Computed values

The (100) face of Pt-Cu compound Pt4Cu in I4/m (9.1 Å film) was studied in LDA, where its density of states within about 0.2 eV of the Fermi level equals 1.547 states/eV per atom.
Within AM05, the (110) surface of PtNiCu3 in Imm2 (6.3 Å film) (remark: doubtful: it includes the strain energy of another functional's geometry) is found to have a surface energy of 2.05 J/m2.
Within r²SCAN+SOC, the barium aluminum telluride Ba2AlTe4 in P2_1/m (remark: doubtful) is found to have a density of states within about 0.4 eV of the Fermi level of 0.037 states/eV per atom.
Within vdW-DF-cx, the (11-20) face of La-Ir-Ag compound La2IrAg in R-3m (4.2 Å film) is found to have a density of states within about 0.2 eV of the Fermi level of 0.638 states/eV per atom.
Within r²SCAN, a S_Br center in ordered FrCl0.25Br0.75 in Pm-3m (1 in 12) is found to have a net spin moment of the cell of 1 μB and a largest spin moment on one atom of 0.896 μB.
Within r²SCAN, the (11-20) face of Fe-Ir-Pd compound FeIr2Pd in R3m (4.0 Å film) is found to have a density of states within about 0.2 eV of the Fermi level of 0.866 states/eV per atom, a spin polarisation near the Fermi level of -1.35 % and a largest spin moment on one atom of 3.299 μB.
Within PET-OMat-S (machine-learned potential), the (110) face of magnesium boronitride (Mg3BN3) in P4/mmm (8.7 Å film) is found to have a surface energy of 0.67 J/m2.
Within DD-r²SCANH, a neutral N interstitial in CsCdN3O6 in R3 (33-atom cell) (remark: doubtful) is found to have a computed widest gap near the Fermi level of 4.192 eV.